DFT results

Within PBE, hexagonal close-packed Pd (+2% biaxial strain in the (10-10) plane) is found to have a D(E) averaged from about 0.2 eV below to about 0.2 eV above E_F of 2.278 states/eV per atom, a mean magnitude of the group velocity on the Fermi surface of 2.521 10⁵ m/s, a ΔE vs. the undeformed cell of 5.811 meV per atom and an average in-plane normal stress (+ tensile, − compressive) of 3.628 GPa. TiCrO2Cl2 in Pmm2 was studied in vdW-DF-cx+U, where its D(E) averaged from about 0.2 eV below to about 0.2 eV above E_F equals 0.517 states/eV per atom, its electron spin polarization in an energy window around E_F equals 100 % and its highest spin moment of any atom equals 3.079 Bohr magnetons. MgCuBi in F-43m (on the lattice of MgNiBi) was studied in optB86b-vdW, where its D(E) averaged from about 0.2 eV below to about 0.2 eV above E_F equals 0.171 states/eV per atom and its mean magnitude of the group velocity on the Fermi surface equals 8.016 10⁵ m/s. Si4GeC3 in Cm (+1.5% uniaxial strain along [010]) was studied in revPBE, where its D(E) averaged from about 0.2 eV below to about 0.2 eV above E_F equals 0.105 states/eV per atom.